DFT results

Formula	Case	Functional	Remark	Electric quadrupole coupling constant C_Q of the O-17 nucleus [MHz]
a-InGaZnO4 obtained at a quenching rate of 270 K ps⁻¹	O atom (bonded to 1 In and 2 Ga at 1.87 to 2.23 Å), quenched structure 1, no defects	HSE06 on r²SCAN geometries	such values missed their lab check; a learned potential made the glass	3.93